First-principles data

formula	system	theory	remark	shortest Al-Ni distance from the solute [Å]	shortest Al-Si distance from the solute [Å]	shortest Al-Ta distance from the solute [Å]	Bader charge of the Al solute [e]	Voronoi volume of the Al solute [Å³]
Al substituting for Si at the coincidence interface of Pnma NiSi(010) with Ta-terminated WC-type TaN(0001)	lowest-energy site, one solute atom per 1.42 nm², 5:19 surface unit cell match, twist angle 7.4°, TaN strain 3.5% and -3%	r2SCAN meta-GGA	an idealized interface, with no sites tried inside the TaN	2.36	2.62	2.65	1.68	13.9